| crystal | space group | system | method | remark | result |
|---|---|---|---|---|---|
| Mg5BeS3Te3 | Cm | - | rSCAN | doubtful: it includes the strain energy of another functional's geometry | E_f -1.2 eV per atom |
| Y2Sc2In2O | I4/mmm | substitutional tungsten on the scandium site (W_Sc), 10% W | DFT-LDA | doubtful: the average over energy may be far from the value at the Fermi level itself, and can even change the other way | near-Fermi-level density of states (DOS, window half-width ≈ 0.4 eV) 0.608 states/eV per atom |
| ordered TiCl1.5I1.5 | Amm2 | neutral xenon in an interstitial position (Xe_i), 32-atom cell | BEEF-vdW | - | near-Fermi-level density of states (DOS, window half-width ≈ 0.4 eV) 0.864 states/eV per atom; electron spin polarization in an energy window around EF 7.85 %; net magnetic moment of the simulation cell (spin only) 0.486 μ_B; maximum local spin moment 0.090 μ_B |
| AgSb3 | R-3m | - | DFT-LDA | - | near-Fermi-level density of states (DOS, window half-width ≈ 0.2 eV) 0.506 states/eV per atom; average Fermi velocity 10.02 10⁵ m/s |
| La3AuZn2 (1 1 0) | P4/mmm | 10.5 Å film | DFT-LDA | - | calculated energy band gap 0.0 eV |
| triclinic IrTe2 | P-1 | - | optB88-vdW | - | near-Fermi-level density of states (DOS, window half-width ≈ 0.4 eV) 0.443 states/eV per atom |
| FeNiSnO4 | Imma | - | optPBE-vdW | doubtful: the average over energy may be far from the value at the Fermi level itself, and can even change the other way | near-Fermi-level density of states (DOS, window half-width ≈ 0.4 eV) 0.507 states/eV per atom |
| Fe4CoAl (1 0 1) | P4/mmm | 10.7 Å film | r2SCAN+rVV10 | doubtful: it includes the strain energy of another functional's geometry | surface energy γ 2.6 J/m2 |